First-principles data

Crystal & Space group & System & Theory & Remark & Result \\
\hline
SnInCu$_2$(100) & Pmmn, No. 59 & 4.1 Å film & DFT-HSE06 & doubtful & density of states within about 0.2 eV of the Fermi energy 0.523 states/eV per atom \\
Sn$_3$AuCa$_3$Ge$_2$ & P31m, No. 157 & neutral Ge-site vacancy, 27-atom cell, from the pure elements & DFT-r2SCAN & - & E$_{form}$ 0.51 eV \\
ZnAgPd$_2$ & Fm$\bar{3}$m, No. 225 & neutral Ag-on-Pd antisite, 32-atom cell & vdW-DF2 & - & density of states within about 0.4 eV of the Fermi energy 0.303 states/eV per atom \\
BaLaSi2 & Cmcm & (100) surface, 6.8 Å film & DFT-HSE06 & doubtful: it includes the strain energy of another functional's geometry & surface energy per unit area 0.96 J/m^2 \\
6H-Ta$_2$Ba$_4$O$_9$ & P6$_3$/m, No. 176 & Rb dopant on a Ba site (site 3 of 3), 1 in 8 & DFT-r2SCAN & - & unit-cell parameter a 6.131 Å; lattice constant c 16.52 Å; ⟨d⟩ from the doped site to its 6 NNs 3.034 Å; relative variation of the volume per atom 1.108 % \\
CrW$_4$Ta$_3$(110) & P4/mmm, No. 123 & 11.1 Å film & DFT-PBEsol & - & surface energy per unit area 3.17 J/m^2 \\
Bi$_2$Pd$_4$Sr & - & slab model of the (001) surface, about 11 Å thick (on the ordered crystal's own axes), with Sn for the outermost Bi & HSE03 & - & theoretical band gap 0.00 eV \\
Mg6YAg4 & P-6m2 & neutral Mg vacancy (4-fold site), 33-atom cell & DFT-HSE06 & - & density of states within about 0.4 eV of the Fermi energy 0.369 states/eV per atom \\
Al$_4$Ga$_4$Te$_3$Se$_5$ & P3m1, No. 156 & neutral Te-site vacancy (site 1 of 3), 48-atom cell & rVV10 & - & theoretical largest energy gap near the Fermi level 0.538 eV; theoretical energy gap between occupied and unoccupied states 0.538 eV \\
Cu$_{13}$Au$_3$ & Amm2, No. 38 & neutral Au-site vacancy (next to 1 Au and 11 Cu), 32-atom cell, Au-rich & DFT-HSE06 & doubtful: it includes the strain energy of another functional's geometry & E$_{form}$ 1.23 eV \\
In$_2$RhMg & Cmcm, No. 63 & - & DFT-PBEsol & - & B$_0$ 72 GPa \\
stibioclaudetite (SbAsO3) & P21/c & - & HSE06+D3(BJ) & - & theoretical largest energy gap near the Fermi level 4.461 eV; theoretical energy gap between occupied and unoccupied states 4.461 eV \\
Ca3Pd2Au & P4/mmm & (110) surface, 9.9 Å film & SCAN+rVV10 & doubtful: it includes the strain energy of another functional's geometry & surface energy per unit area 0.86 J/m^2 \\
Au7In6Sn2 & R3 & - & OFR2 & - & density of states within about 0.4 eV of the Fermi energy 0.398 states/eV per atom \\
AgCu2Al4 & R-3m & neutral Ag vacancy, 28-atom cell, from the pure elements & MS-B86bl & doubtful: it includes the strain energy of another functional's geometry & E$_{form}$ 0.84 eV \\
Pt$_2$Sc$_3$(10$\bar{1}$0) & P$\bar{3}$m1, No. 164 & 7.9 Å film & DFT-r2SCAN & - & average nearest-neighbor distance 2.637 Å; distance between the top and bottom atomic planes of the slab 6.282 Å; min. internuclear distance 2.606 Å \\
AcLaTl2Te3Se & Pm & - & DFT-r2SCAN & - & v$_t$ (polycrystal) 1.557 km s⁻¹; θ$_D$^el 152.9 K \\
NiZr$_4$C$_3$ & P6$_3$/mmc, No. 194 & P dopant on a C site (site 1 of 2), 1 in 18 & DFT-PBEsol & - & density of states within about 0.4 eV of the Fermi energy 0.327 states/eV per atom \\
LuCsTe$_2$(11$\bar{2}$0) & P6$_3$/mmc, No. 194 & 8.8 Å film & DFT-HSE06 & - & ionization potential 4.65 eV \\
CaSi$_2$O$_5$ & P$\bar{1}$, No. 2 & Bi dopant on a Si site (site 2 of 5), 1 in 8 & TASK & - & total magnetic moment per cell 1 μB; maximum site-projected spin moment 0.202 μB \\
NbTi$_2$C & C2/m, No. 12 & - & PET-OMat-S (machine-learned potential) & without LO-TO splitting & highest phonon wavenumber at q = 0 (without LO–TO splitting) 647 cm⁻¹ \\
Ag$_2$RhSr$_4$ & - & slab model of the (110) surface, about 13 Å thick (on the ordered crystal's own axes), with Ba for the outermost Sr & DFT-PBEsol & - & average nearest-neighbor distance 2.851 Å; thickness between the outermost atoms 12.31 Å \\
scheelite-type gadolinium vanadate(001) & - & 11.3 Å film & HSE12s & - & ionization potential 8.53 eV \\
Y$_8$Si$_3$Ge$_5$O$_{28}$ & P1, No. 1 & - & DFT-r2SCAN & doubtful: the cell isn't fully relaxed & v$_t$ (polycrystal) 3.644 km s⁻¹; θ$_D$^el 519.8 K \\